crystal, case, theory, remark, result
an isolated pair of neutral Li and Cl atoms, "lowest electronic state found, the interaction energy over the bare nuclei's repulsion", scalar-relativistic r2SCAN, not checked against measurements, screening function (0.25 Å apart) 0.292; screening function (0.3 Å apart) 0.244; screening function (0.35 Å apart) 0.203; screening function (0.4 Å apart) 0.167; screening function (0.45 Å apart) 0.137; screening function (0.5 Å apart) 0.114
single gas-phase pair of neutral Si and Ta atoms, "lowest state found, φ defined by V(r) = (Z_1Z_2e²/4πε_0r)φ(r)", scalar-relativistic r2SCAN, not checked against measurements, screening function (0.25 Å apart) 0.163; screening function (0.3 Å apart) 0.124; screening function (0.35 Å apart) 0.0966; screening function (0.4 Å apart) 0.0767; screening function (0.45 Å apart) 0.0615; screening function (0.5 Å apart) 0.0494
single gas-phase pair of neutral C and Na atoms, "lowest state found, φ defined by V(r) = (Z_1Z_2e²/4πε_0r)φ(r)", scalar-relativistic r2SCAN, not checked against measurements, screening function (0.3 Å apart) 0.233; screening function (0.35 Å apart) 0.193; screening function (0.4 Å apart) 0.158; screening function (0.45 Å apart) 0.129; screening function (0.5 Å apart) 0.105; screening function (0.6 Å apart) 0.0703
single gas-phase pair of neutral Cu and Se atoms, "lowest state found, φ defined by V(r) = (Z_1Z_2e²/4πε_0r)φ(r)", scalar-relativistic r2SCAN, not checked against measurements, screening function (0.25 Å apart) 0.177; screening function (0.3 Å apart) 0.140; screening function (0.35 Å apart) 0.108; screening function (0.4 Å apart) 0.0845; screening function (0.45 Å apart) 0.0676; screening function (0.5 Å apart) 0.0550
an isolated pair of neutral Kr atoms, "lowest electronic state found, the interaction energy over the bare nuclei's repulsion", scalar-relativistic r2SCAN, this method missed its lab check on noble gases' repulsion below 80 eV, screening function (2.2 Å apart) 0.000549; screening function (2.4 Å apart) 0.000320; screening function (2.6 Å apart) 0.000180; screening function (2.8 Å apart) 9.79e-05; screening function (3 Å apart) 5.06e-05; screening function (3.25 Å apart) 2e-05
single gas-phase pair of neutral H and Hg atoms, "lowest state found, φ defined by V(r) = (Z_1Z_2e²/4πε_0r)φ(r)", scalar-relativistic r2SCAN, not checked against measurements, screening function (0.3 Å apart) 0.140; screening function (0.35 Å apart) 0.113; screening function (0.4 Å apart) 0.0918; screening function (0.45 Å apart) 0.0746; screening function (0.5 Å apart) 0.0607; screening function (0.6 Å apart) 0.0406
single gas-phase pair of neutral Pd and Ta atoms, "lowest state found, φ defined by V(r) = (Z_1Z_2e²/4πε_0r)φ(r)", scalar-relativistic r2SCAN, not checked against measurements, screening function (0.4 Å apart) 0.0626; screening function (0.45 Å apart) 0.0488; screening function (0.5 Å apart) 0.0381; screening function (0.6 Å apart) 0.0245; screening function (0.7 Å apart) 0.0162; screening function (0.8 Å apart) 0.0108
single gas-phase pair of neutral N and Au atoms, "lowest state found, φ defined by V(r) = (Z_1Z_2e²/4πε_0r)φ(r)", scalar-relativistic r2SCAN, not checked against measurements, screening function (0.2 Å apart) 0.218; screening function (0.25 Å apart) 0.168; screening function (0.3 Å apart) 0.132; screening function (0.35 Å apart) 0.103; screening function (0.4 Å apart) 0.0819; screening function (0.45 Å apart) 0.0661
single gas-phase pair of neutral N and Tc atoms, "lowest state found, φ defined by V(r) = (Z_1Z_2e²/4πε_0r)φ(r)", scalar-relativistic r2SCAN, not checked against measurements, screening function (0.15 Å apart) 0.342; screening function (0.2 Å apart) 0.269; screening function (0.25 Å apart) 0.212; screening function (0.3 Å apart) 0.167; screening function (0.35 Å apart) 0.132; screening function (0.4 Å apart) 0.106
an isolated pair of neutral P and Cr atoms, "lowest electronic state found, the interaction energy over the bare nuclei's repulsion", scalar-relativistic r2SCAN, not checked against measurements, screening function (1.1 Å apart) 0.00850; screening function (1.2 Å apart) 0.00587; screening function (1.3 Å apart) 0.00400; screening function (1.4 Å apart) 0.00252; screening function (1.5 Å apart) 0.00141; screening function (1.6 Å apart) 0.000600
single gas-phase pair of neutral Cu and Sb atoms, "lowest state found, φ defined by V(r) = (Z_1Z_2e²/4πε_0r)φ(r)", scalar-relativistic r2SCAN, not checked against measurements, screening function (0.7 Å apart) 0.0224; screening function (0.8 Å apart) 0.0157; screening function (0.9 Å apart) 0.0111; screening function (1 Å apart) 0.00760; screening function (1.1 Å apart) 0.00515; screening function (1.2 Å apart) 0.00350
single gas-phase pair of neutral O and Tl atoms, "lowest state found, φ defined by V(r) = (Z_1Z_2e²/4πε_0r)φ(r)", scalar-relativistic r2SCAN, not checked against measurements, screening function (0.5 Å apart) 0.0544; screening function (0.6 Å apart) 0.0362; screening function (0.7 Å apart) 0.0245
an isolated pair of neutral In and Ta atoms, "lowest electronic state found, the interaction energy over the bare nuclei's repulsion", scalar-relativistic r2SCAN, "not checked against measurements; lacks spin-orbit coupling, which matters here", screening function (1.1 Å apart) 0.00368; screening function (1.2 Å apart) 0.00264; screening function (1.3 Å apart) 0.00189; screening function (1.4 Å apart) 0.00135; screening function (1.5 Å apart) 0.000961; screening function (1.6 Å apart) 0.000682